Simulation summary

Stillinger-Weber (force field) run on Cd₆TeS₅ (P31m, no. 157) finished: shear modulus (VRH average) = 36.52 GPa, VRH-averaged elastic modulus E = 90.44 GPa, elastic modulus C11 = 108.3 GPa, elastic modulus C12 = 34.58 GPa, elastic modulus C13 = 30.03 GPa, elastic modulus C33 = 112.2 GPa
MACE-MPA-0 (machine-learned potential) run on Ru3CuAl6 (P3m1) finished: elastic modulus C44 = 55.05 GPa, Poisson's ratio (Voigt–Reuss–Hill average) = 0.295, speed of sound (longitudinal, polycrystalline) = 6.197 km/s, aggregate shear-wave velocity VS = 3.341 km/s, Debye temperature (elastic) = 444.4 K
r²SCAN+rVV10+SOC run on Ba₂Ag₄InSn₃ (P4̄m2, no. 115) finished: ΔEf = -0.4 eV/atom
mBEEF run on Pb₂HgO₂Cl₂ (C2/m, no. 12) (remark: doubtful: it includes the strain energy of another functional's geometry) finished: ΔEf = -1.1 eV/atom